Computed values

When GeC2N4 [Pn-3m] is calculated with G0W0+BSE, the Eb^exc of the direct-exciton ground state is 2.257 eV, the E_opt (first bright exciton) is 5.132 eV and the refractive index at 589 nm including excitonic effects is 1.680.
When Co7Al11Ge [P-1, triclinic] (far pair) is calculated with HSE03, the density of states within about 0.4 eV of the Fermi energy is 0.234 states/eV per atom.